Calculations on IrCuK2H6 in No. 164 (-0.5% biaxial strain in the (0001) plane) with PBEsol+SOC yield a volume per atom of 13 Å^3/atom.